acid hydrolysis of the In–As bond in the InAs cluster model InCl2(H2O)-AsH2 by aqueous H3O⁺, 3 further explicit waters, etchant at 1 mol/L, hydrolysis by ωB97M-V/SMD//B3LYP-D4 (remark: this method missed its lab check; the vibrations don't confirm a saddle; includes the metal's uptake of water; the metal may hold too few waters) => Gibbs free energy change ΔG on going from the separated reactants to the second TS (In–As scission) at 25 °C 34.4 kJ/mol
aqueous cleavage of the Ge-N bond of Ge(OH)3-NHGeH3 (a cluster model of germanium oxynitride) by acid hydrolysis with H3O⁺, 3 further explicit waters, etchant at 1 mol/L, associative path by ωB97M-V/SMD//B3LYP-D4 (remark: this method missed its lab check; in ωB97M-V/SMD it lies below a neighboring minimum, so is no barrier from that side) => TS2 free energy referenced to the free reactants (H-transfer step, T = 25 °C) -1.0 kJ/mol
HF-facilitated splitting of the Si–N linkage of Si(OH)3-NHSiH3 (a molecular model of silicon nitride) by water in aqueous media, 3 further explicit waters, etchant at 1 mol/L, associative path by r2SCAN-D4/SMD//B3LYP-D4 (remark: this method missed its lab check; in ωB97M-V/SMD it lies below a neighboring minimum, so is no barrier from that side) => G(TS2) − G(separated reactants) for Si–N bond breaking with H transfer at 25 °C 26.7 kJ/mol
Si-N bond breaking by HF2⁻(aq) in SiCN modeled as a Si(CH2SiH3)(OH)2-NHSiH3 cluster, 3 further explicit waters, etchant at 1 mol/L, associative path by PBE0-D3(BJ)/SMD//B3LYP-D4 (remark: this method missed its lab check; in ωB97M-V/SMD it lies below a neighboring minimum, so is no barrier from that side) => Gibbs free energy change ΔG on going from the separated reactants to the second TS (Si–N scission) at 25 °C 8.7 kJ/mol
aqueous Ge–O bond-breaking reaction between H2O and Ge(OH)3-OSiH3 (a molecular model of the oxide of SiGe), 3 further explicit waters, in pure water, associative path by ωB97M-V/C-PCM//B3LYP-D4 (remark: this method missed its lab check; in ωB97M-V/SMD it lies below a neighboring minimum, so is no barrier from that side) => free energy at 25 °C of the second activated complex (2 hydrogen transfers) relative to the sum of the individual reactant free energies 51.7 kJ/mol, Gibbs free energy of TS3 (H transfer) relative to the separated reactants at 25 °C 44.5 kJ/mol, ΔG(TS4) vs. separated reactants (Ge–O cleavage, 25 °C) 39.9 kJ/mol
cleavage of the B–O bond of [B(OH)F2-OSiH3]⁻ (a cluster model for borosilicate glass) by HF2⁻ in water, 3 further explicit waters, etchant at 1 mol/L, dissociative path by ωB97M-V/C-PCM//B3LYP-D4 (remark: this method missed its lab check; no saddle was found, so a constrained structure stands in for it; continuum solvation is poor at so high a charge) => Gibbs free energy of TS2 (B–F bond formation) relative to the separated reactants at 25 °C 95.7 kJ/mol
silicon nitride wet-etch step in which H2O cleaves the Si-N bond of the model cluster Si(OH)3-NHSiH3 in aqueous solution, 3 further explicit waters, in pure water, associative path by r2SCAN-D4/SMD//B3LYP-D4 (remark: this method missed its lab check; in ωB97M-V/SMD it lies below a neighboring minimum, so is no barrier from that side) => Gibbs free energy change ΔG on going from the separated reactants to the second TS (Si–N scission) at 25 °C 19.3 kJ/mol
aqueous cleavage of the Sb-O bond of Sb(OH)2-OSb(OH)2 (a cluster model of the native oxide of a III-V compound of Sb) by water, 3 further explicit waters, in pure water, associative path by LC-ωPBE-D3(BJ)/SMD//B3LYP-D4 (remark: this method missed its lab check; in ωB97M-V/SMD it lies below a neighboring minimum, so is no barrier from that side) => TS2 free energy referenced to the free reactants (H-transfer step, T = 25 °C) 63.2 kJ/mol
Si-O bond breaking by NH2O⁻(aq) in SiO2 modeled as a SiF3-OSi(OH)3 cluster, 3 further explicit waters, etchant at 1 mol/L, associative path by r2SCAN-D4/SMD//B3LYP-D4 (remark: this method missed its lab check; in ωB97M-V/SMD it lies below a neighboring minimum, so is no barrier from that side) => Gibbs free energy of TS2 (Si–O bond formation) relative to the separated reactants at 25 °C -62.2 kJ/mol, Gibbs free energy of TS3 (H transfer) relative to the separated reactants at 25 °C -70.4 kJ/mol